Ba<sub>3</sub>SrN<sub>2</sub>FBr [Pm, No. 6]
functional: WC
remark: doubtful: it includes the strain energy of another functional's geometry
energy of mixing from Ba4N2FBr and Sr4N2FBr in the R-3m structure: 8.941 meV/atom